First-principles data

Q: What does r²SCAN+rVV10 give for GeSc2Te4 (space group #119)?
A: The energy relative to the R3m phase is 46.90 meV per atom.

Q: What does r²SCAN50 give for InN (space group #194) (remark: doubtful: it includes the strain energy of another functional's geometry)?
A: The energy relative to the R3m phase is 405.8 meV per atom.

Task: estimate the RPA@r²SCAN result for 2H-NbS2 (space group P63/mmc).
Answer: energy relative to the R3m phase -0.03 meV per atom

Q: What does RPA@r²SCAN give for WO2 (space group #225)?
A: The energy relative to the R3m phase is 395.3 meV per atom.

Task: estimate the HSE06 hybrid DFT result for BSe (space group #225) (remark: doubtful: it includes the strain energy of another functional's geometry).
Answer: energy relative to the R3m phase 1234 meV per atom

Q: What does GFN1-xTB (tight binding) give for 6H-SiC (space group #186) (started as P63mc (form 1))?
A: The energy relative to the R3m phase is -2.84 meV per atom.

Q: What does PET-MAD-S 1.6 (machine-learned potential) give for wurtzite SnC?
A: The energy relative to the R3m phase is -0.26 meV per atom.